DFT results

compound, space group, functional, spectral reflectance R(λ) at 450 nm [%], spectral reflectance R(λ) at 550 nm [%], spectral reflectance R(λ) at 633 nm [%], spectral reflectance R(λ) at 650 nm [%]
BaCaRh2Si2, P4mm, r2SCAN+rVV10, 36, 44, 48, 49